First-principles data

Formula & Symmetry & System & Theory & Result \\
\hline
zinc-blende mercuric selenide & - & tungsten replacing mercury (W$_{\mathrm{Hg}}$), 1 of 16 replaced & r²SCAN & unit cell dimension a 6.199 angstrom; average distance from the dopant site to its 4 nearest neighbors 2.412 angstrom; change in average atomic volume 0.754 % \\
Hf3Ti4N7 & I4mm & - & r²SCAN & unit cell dimension a 3.100 angstrom; cell length c 30.67 angstrom \\